Crystal; Symmetry; System; Functional; Conduction band minimum below the vacuum level [eV]
BeP2; C2/c, No. 15; (110) facet, top layer 2 P, then BeP, from the bulk band edges; DFT-r2SCAN; 4.62
CaFeO2Cl; C2/m, No. 12; (001) facet, top layer Cl, then Ca, from the bulk band edges; r2SCAN+U; 3.52